Computed values

In the lab, unstrained CoFe (Pm-3m) shows an ordered moment of 2.8 μB (for Fe, ordered alloy, approximate, neutron diffraction and magnetization). When monoclinic CoFe [C2/m] (+3% biaxial strain in (001), no Poisson relaxation) is calculated with GGA-PBEsol, the density of states within about 0.2 eV of the Fermi energy is 1.953 states/eV per atom, the mean Fermi velocity ⟨v<sub>F</sub>⟩ is 1.946 10⁵ m/s, the near-E<sub>F</sub> spin polarization is 29.96 %, the maximum spin magnetic moment on a single atom is 1.016 μB, the strain energy is 28.79 meV/atom and the mean in-plane stress (negative in compression) is 11.61 GPa.

When rhombohedral Ag<sub>4</sub>MoNi<sub>3</sub> [R3m] (using the CoNi<sub>3</sub>Ag<sub>4</sub> cell parameters) is calculated with r²SCAN, the density of states within about 0.2 eV of the Fermi energy is 0.737 states/eV per atom, the near-E<sub>F</sub> spin polarization is -37.56 % and the maximum spin magnetic moment on a single atom is 0.767 μB.

We ran HSE12s on monoclinic Hf<sub>2</sub>NiSbTi<sub>4</sub> [Pm] ((100) in-plane biaxial strain of -0.8%) and found that its density of states within about 0.2 eV of the Fermi energy is 0.704 states/eV per atom, its strain energy is 1.655 meV/atom and its mean in-plane stress (negative in compression) is -1.989 GPa.

When tetragonal ScTe<sub>4</sub> [P4/mcc] is calculated with r²SCAN (remark: doubtful), the density of states within about 0.2 eV of the Fermi energy is 0.355 states/eV per atom.

When monoclinic Cu<sub>6</sub>Pd<sub>2</sub>Pt [C2/m] is calculated with r²SCAN, the density of states within about 0.2 eV of the Fermi energy is 0.305 states/eV per atom.

When tetragonal CCdSc<sub>2</sub>Sn [P4/mmm] is calculated with GGA-PBEsol, the density of states within about 0.2 eV of the Fermi energy is 0.274 states/eV per atom, the Voigt–Reuss–Hill shear modulus is 64.70 GPa, the Young's modulus E in the Hill approximation is 159.7 GPa, the stiffness matrix element C11 is 209.6 GPa, the stiffness matrix element C12 is 43.55 GPa and the stiffness matrix element C13 is 54.78 GPa.

When trigonal NZr<sub>6</sub> [P-31m] (-1% uniaxial deformation along [11-20]) is calculated with DFT-LDA, the density of states within about 0.2 eV of the Fermi energy is 0.958 states/eV per atom.

As measured, CrS (monoclinic, C2/c) has an ordered moment of 3.4 μB (for Cr, neutron diffraction). When CrS [P63/mmc] is calculated with DFT-LDA (remark: not the ground state; doubtful: it relaxed to a cell whose proportions differ from the given one's by over 8%), the density of states within about 0.2 eV of the Fermi energy is 1.252 states/eV per atom, the mean Fermi velocity ⟨v<sub>F</sub>⟩ is 2.750 10⁵ m/s and the maximum spin magnetic moment on a single atom is 0.000 μB.